First-principles data

Q: What does LAK on r²SCAN geometries give for a Zn atom (bonded to 3 O; 2.66 Å from the defect) at an O vacancy holding one H (charge -1; as H on metal; the missing O was bonded to 1 Ga and 3 Zn; nearest metals Zn at 2.0 Å, Ga at 2.2 Å, Zn at 2.5 Å, Zn at 2.5 Å and Zn at 2.7 Å) in amorphous InGaZnO4 with a low mass density of 5.53 g cm⁻³ (remark: such values missed their lab check; a learned potential made the glass; it may ionize in a larger cell; metals trap two of the electrons, and in HSE06 such forms are almost never as stable as charge +1)?
A: The ⁶⁷Zn quadrupolar coupling constant C_Q is -18.4 MHz.